PdRh2Fe3 (P4/mmm, No. 123) was studied in r2SCAN, where its states at the Fermi level per eV per atom of its element (Fe 3d) equals 0.85, its states at the Fermi level per eV per atom of its element (Rh 4d) equals 0.28 and its states at the Fermi level per eV per atom of its element (Pd 4d) equals 0.25. TaZrS4 (C2/m, No. 12) was studied in r2SCAN+rVV10, where its states at the Fermi level per eV per atom of its element (Zr 4d) equals 0.52, its states at the Fermi level per eV per atom of its element (Ta 5d) equals 0.94 and its states at the Fermi level per eV per atom of its element (S 3p) equals 0.13.